Within PBE0-D3(BJ), gaseous SiF3(OAc) is found to have a Si-F bond distance, center to ligand of 1.563 angstrom, a shortest centre–ligand Si–O bond length of 1.638 angstrom, a d_max(Si-O), center to ligand of 2.832 angstrom, a partial charge on the central Si from IAO population analysis of 2.09 e and a Bader charge of the central Si atom of 3.33 e.
Within ωB97X-D3(BJ), gaseous SiF3Cl⁺ (doublet, cation of: chlorotrifluorosilane) is found to have a Si–F distance (center to ligand) of 1.539 angstrom, a d(Si–Cl) of 2.241 angstrom, a minimum Cl-Si-F angle of 97 deg, a maximum Cl–Si–F valence angle of 103 deg, a smallest F–Si–F valence angle of 116 deg and a maximum bond angle θ(F-Si-F) of 117 deg.
gas-phase ligand exchange between SiF₄ and Si₂H₆ to form SiHF₃ and SiH₃SiH₂F was studied in ωB97X-D3(BJ), where its first reactant's reacting Si–F bond length equals 1.57 angstrom, its MBO(Si–F) for the reacting bond in the first reactant equals 1.20, its Hirshfeld partial charge on the Si atom of the first reactant equals 0.69 e, its r(Si-H) for the reacting bond of reactant 2 equals 1.49 angstrom, its second-reactant Mayer bond order for the Si–H bond that undergoes reaction equals 0.95 and its reaction-site Si charge in the second reactant from Hirshfeld population analysis equals 0.2 e.
Within ωB97X-D3(BJ), the gas-phase conversion of SiF₄ to SiClF₃ via protonolysis by HCl with release of HF is found to have a first reactant's reacting Si–F bond length of 1.57 angstrom, a MBO(Si–F) for the reacting bond in the first reactant of 1.20, a Hirshfeld partial charge on the Si atom of the first reactant of 0.69 e, a r(H-Cl) for the reacting bond of reactant 2 of 1.28 angstrom and a second-reactant Mayer bond order for the H–Cl bond that undergoes reaction of 0.99.
Within B3LYP-D4/C-PCM, the second transition state in the aqueous cleavage of the Si-F bond of SiH(SiH3)2-F (a cluster model of silicon after a halogen's etch) by water (3 further explicit waters, in pure water, associative path; at this point: Si-F breaks and 2 H transfers) is found to have a length of the Si–F bond to the leaving group of 2.062 angstrom and a modulus of the imaginary frequency ωi of 416 cm-1.
the first-order saddle point on the gas-phase potential energy surface for MoOF₄ + Si(CH₃)(OSiH₃)₃ → MoO(CH₃)F₃ + SiF(OSiH₃)₃ (singlet path; second reactant: a molecular model of a methyl; surface modeled: a low-k organosilicate) was studied in ωB97X-V (remark: another of the model's groups binds in the highest saddle, which may lie too low), where its length of the forming Si–F bond equals 1.81 angstrom and its BO_Mayer(Si–F) of the forming bond equals 0.61.
Within ωB97X-D3(BJ), gaseous SiF(NH2)2 (name: diamidofluorosilicon) is found to have a d(Si–F) of 1.618 angstrom, a Si–N distance (center to ligand) of 1.715 angstrom, a minimum F-Si-N angle of 104 deg, a maximum F–Si–N valence angle of 115 deg and a θ(N–Si–N) of 107 deg.
Within ωB97X-D3(BJ), the entrance-channel complex of the gas-phase MoOF₄ + SiH(OSiH₃)₃ → MoH(O)F₃ + SiF(OSiH₃)₃ reaction (singlet; second reactant: a molecular model of a hydride; surface modeled: silica) is found to have a Si-F internuclear distance for the bond formed in going from reactants to products of 2.95 angstrom and a silicon-fluorine bond order from Mayer analysis for the bond that the reaction forms of 0.00.